DFT results

rutile RhO2, (001) facet, film thickness 6.2 Å
functional: DFT-PBEsol
surface energy σ: 2.06 J/m^2

LaCuOSe [P4/nmm], (100) facet, film thickness 8.0 Å
functional: DFT-PBEsol
surface energy σ: 0.79 J/m^2

In2Ga2P3As [R3m], (11-20) facet, film thickness 10.2 Å
functional: PBE+D3
remark: doubtful: it includes the strain energy of another functional's geometry
surface energy σ: 0.69 J/m^2

Al5PAs3Sb [Cm], (010) surface, 4.1 Å film
functional: DFT-PBEsol
surface energy σ: 0.65 J/m^2

TaWN2 [P-6m2], (11-20) facet, film thickness 4.4 Å
functional: DFT-PBE
surface energy σ: 2.44 J/m^2

α-LaC2, (001) facet, film thickness 13.1 Å
functional: r²SCAN+D3(BJ)
remark: doubtful: it includes the strain energy of another functional's geometry
surface energy σ: 1.04 J/m^2

ordered W0.5Mo0.5 [C2/m], (100) facet, film thickness 4.4 Å
functional: MACE-MPA-0 (machine-learned potential)
surface energy σ: 2.81 J/m^2

hexagonal CdSe, (10-10) facet, film thickness 7.4 Å
functional: SevenNet-l3i5 (machine-learned potential)
surface energy σ: 0.24 J/m^2